Ti₉O₂N₈(10-3) surface in C2/m, no. 12
functional: DFT (r2SCAN)
γ_surf: 1.35 J m⁻²

Ba₆Ti₃Te₂O₁₈(101) surface in Imm2, no. 44
functional: DFT (r2SCAN)
remark: may be polar
γ_surf: 0.93 J m⁻²

La₃Si₂O(010) surface in C2/c, no. 15
functional: DFT (r2SCAN)
γ_surf: 0.73 J m⁻²

half-Heusler YAuSn(110) surface
functional: DFT (r2SCAN)
γ_surf: 1.36 J m⁻²